When SrGeBr6 (space group R-3m) is calculated with PBEsol (remark: doubtful: it relaxed to a cell whose proportions differ from the given one's by over 8%), the softest optical mode frequency at q = 0 (negative if unstable) is -49.42 cm^-1.

When Cu<sub>7</sub>Ag (space group Fm-3m) is calculated with GFN1-xTB (tight binding), the softest optical mode frequency at q = 0 (negative if unstable) is 66.88 cm^-1.

When Bi<sub>8</sub>Te<sub>3</sub> (space group R-3m) is calculated with SevenNet-0+D3(BJ) (machine-learned potential), the softest optical mode frequency at q = 0 (negative if unstable) is 21.80 cm^-1.

We ran PBEsol on CaSnSeO6 (space group P312) and found that its softest optical mode frequency at q = 0 (negative if unstable) is 124.7 cm^-1, its direction-averaged optical dielectric constant is 3.739, its static refractive index n(0) averaged over directions is 1.934 and its birefringence Δn (n<sub>e</sub> − n<sub>o</sub>) is -0.201.

We ran PET-OMAD-S (machine-learned potential) on Sn<sub>2</sub>Si<sub>2</sub>CGe<sub>3</sub> (space group Cmm2) and found that its softest optical mode frequency at q = 0 (negative if unstable) is 60.46 cm^-1.

We ran PBEsol on MgHg<sub>4</sub>S<sub>4</sub>Se (space group Imm2) and found that its softest optical mode frequency at q = 0 (negative if unstable) is 17.29 cm^-1.

We ran HSE06 on α-NbO2 (space group I41/a) (+1.2% shear strain between [001] and [110]) and found that its softest optical mode frequency at q = 0 (negative if unstable) is 75.39 cm^-1.

When Pd<sub>2</sub>CuSn<sub>4</sub> (space group R-3m) is calculated with PBEsol, the softest optical mode frequency at q = 0 (negative if unstable) is 52.99 cm^-1.

When Ag7Cu (space group C2/m) is calculated with GFN1-xTB (tight binding), the softest optical mode frequency at q = 0 (negative if unstable) is 47.09 cm^-1.

When Co2Ag2Cu (space group I4mm) is calculated with PET-OMat-S (machine-learned potential), the softest optical mode frequency at q = 0 (negative if unstable) is 78.93 cm^-1.

When Nb<sub>2</sub>GaAl<sub>3</sub> (space group R-3m) is calculated with HSE06, the softest optical mode frequency at q = 0 (negative if unstable) is 92.84 cm^-1.

We ran PET-MAD-S 1.6 (machine-learned potential) on Sb<sub>5</sub>Ga<sub>3</sub>N<sub>4</sub>As<sub>4</sub> (space group R3m) and found that its softest optical mode frequency at q = 0 (negative if unstable) is -27.42 cm^-1.

When La<sub>4</sub>Ge<sub>2</sub>SSe (space group Cmmm) is calculated with PET-OMAD-S (machine-learned potential), the softest optical mode frequency at q = 0 (negative if unstable) is 44.99 cm^-1.

When LaAuPb (space group P63mc) is calculated with MACE-MPA-0 (machine-learned potential), the softest optical mode frequency at q = 0 (negative if unstable) is 47.80 cm^-1.

We ran PBEsol on RbKBrI (space group P4/mmm) (-1.6% biaxial strain in the (110) plane) and found that its softest optical mode frequency at q = 0 (negative if unstable) is 24.91 cm^-1, its direction-averaged optical dielectric constant is 2.792 and its static refractive index n(0) averaged over directions is 1.671.

When Pd2ScTe3 (space group P-3m1) is calculated with MACE-MPA-0 (machine-learned potential), the softest optical mode frequency at q = 0 (negative if unstable) is -49.76 cm^-1.